DFT results

Crystal; Space group; Case; measured; Functional; Remark; Result
TiMnCoGe; F-43m, #216; (110)-oriented surface, 6.1 Å film; -; r²SCAN; doubtful: it includes the strain energy of another functional's geometry; surface energy 1.80 J/m2
distrontium stannate; P42/ncm, #138; Si_O (site 1 of 3), 1 in 16; -; WC; doubtful: the moment doesn't fit the electron count, so bands are partly filled on this k-mesh; "net spin moment of the cell 1.372 μB; largest spin moment on one atom 0.655 μB"
NbPd2; Immm; W substituting for Nb, 20% W; -; r²SCAN; -; density of states within about 0.4 eV of the Fermi level 0.584 states/eV per atom
TaPd3; P21/m, #11; -; -; GGA-PBEsol; -; "density of states within about 0.4 eV of the Fermi level 0.435 states/eV per atom; shear modulus (Hill average) 91.74 GPa; Young's modulus (Hill average) 243.9 GPa; Poisson's ratio (Hill average) 0.329; longitudinal speed of sound in a polycrystal 5.093 km/s; transverse speed of sound in a polycrystal 2.570 km/s"
TaNbAgS4; -; Ag_Nb^× in a sheet, 28-atom cell; -; TM; -; density of states within about 0.4 eV of the Fermi level 0.434 states/eV per atom
ScAgTe2; R3m; (11-20) surface, 8.4 Å film; -; LDA; -; electron affinity 4.54 eV
Hf3Te; P1, #1; S_Te, 1 in 8; -; GAM; doubtful: it includes the strain energy of another functional's geometry; substitution energy -0.77 eV
ScTaCr4; F-43m; Ti substituting for Sc, 1 in 4; -; mBEEF; -; substitution energy -0.86 eV
SbSe2; C2/m, #12; free-standing 2D crystal, 1 layer; -; revTPSS; -; electron affinity 3.94 eV
LiNbO3-type magnesium titanium trioxide; -; Fe_Mg, 1 in 8; undoped MgTiO3 (R-3): band gap 3.7 eV (298 K); r2SCAN+rVV10; -; "calculated widest gap near the Fermi level 1.563 eV; calculated gap between filled and empty levels 0.695 eV"
Na2CdSiSe4; I-42m; (001) surface, 9.9 Å film; -; vdW-DF3-opt2; doubtful: it includes the strain energy of another functional's geometry; surface energy 0.80 J/m2
Mg2Sc2Zr; I4/mmm, #139; (101)-oriented surface, 9.5 Å film; -; GGA-PBEsol; -; work function 3.39 eV
pyrite-type palladium dinitride; -; H_i^×, 48-atom cell; -; r²SCAN; -; largest shift of a host atom 0.294 Å
alpha-strontium carbodiimide; -; As_N (site 1 of 2), 1 in 16; -; r2SCAN+D3(BJ)-ATM; -; "calculated widest gap near the Fermi level 3.266 eV; calculated gap between filled and empty levels 3.266 eV"
SrMg2PtIn; I4mm, #107; -; -; HSE06; -; density of states within about 0.2 eV of the Fermi level 0.452 states/eV per atom
beryllium diphosphide; P41212, #92; (001)-oriented surface, 12.7 Å film; -; HSE06; -; calculated band gap 2.13 eV
VWAs8; C2; -; -; HSE06; -; calculated band gap 0.00 eV
PdSiS2Se; C2/m, #12; As_Se, 1 in 6; -; r2SCAN+rVV10; -; "lattice constant a 14.22 Å; lattice constant b 3.389 Å; lattice constant c 9.401 Å; mean distance from the doped site to its 3 nearest neighbours 2.395 Å; change in volume per atom -0.255 %"
Sc5PS4; Immm, #71; -; -; r2SCAN-L; -; calculated band gap 0.00 eV
CsCu4Se3; P4/mmm, #123; V_Cu^×, 32-atom cell, from the pure elements; -; GGA-PBEsol; -; formation energy 0.20 eV
Pd6Sn2Te; P-62m, #189; Pd_Sn^×, 27-atom cell, from the pure elements; -; HSE06; doubtful: it includes the strain energy of another functional's geometry; formation energy 1.23 eV
YPdAs; Pnma, #62; (100)-oriented surface, 10.4 Å film; -; HSE06; doubtful: it includes the strain energy of another functional's geometry; surface energy 1.45 J/m2
BaIrPdIn2; P4/nmm, #129; (100)-oriented surface, 4.7 Å film; -; r2SCAN+SOC; doubtful: it includes the strain energy of another functional's geometry; surface energy 0.68 J/m2
Ga8P3As5; Cm; neutral Ga vacancy (site 6 of 8), 32-atom cell; -; GGA-PBEsol; -; "calculated widest gap near the Fermi level 0.632 eV; calculated gap between filled and empty levels 0.000 eV"